Calculated properties

orthorhombic ScRh2Ga3 (Cmcm, No. 63) / r2SCAN / Drude plasma energy ħΩ_p 4.33 eV / √⟨v_F²⟩ 5.63 ×10⁵ m/s / ρλ 15.5 ×10⁻¹⁶ Ω m² / minimum plasma energy ħω_p 3.47 eV / maximum plasma energy ħω_p 4.97 eV / resistivity × MFP along the best axis 12.4 ×10⁻¹⁶ Ω m²
monoclinic Sc6Sb3As2Te (C2/m, No. 12) / r2SCAN / ε1 at 633 nm 8.2 / Im(ε) at 633 nm 13